- the gas-phase dissociative electron attachment e⁻ + IrCp(CO)(PH3) → IrCp(PH3)⁻ + CO: r²SCAN-D4//ωB97X-D3(BJ) (remark: not checked against measurements) thermodynamic energy threshold E_thr at 0 K 2.32 eV
- α-quartz germanium dioxide, Cu interstitial migration, path: the lowest for long-range travel along one line, charge +1: r2SCAN meta-GGA (remark: not checked against measurements) migration energy Em at ΔV/V0 = -1.5% (hydrostatic) 0.235 eV, migration energy Em at ΔV/V0 = +1.5% (hydrostatic) 0.222 eV, hopping barrier for (001) biaxial strain of -2% 0.256 eV, hopping barrier for (001) biaxial strain of +2% 0.205 eV, diffusion barrier for the most favourable orientation under uniaxial [100] loading, strain -1% 0.238 eV, diffusion barrier for the most favourable orientation under uniaxial [100] loading, strain +1% 0.214 eV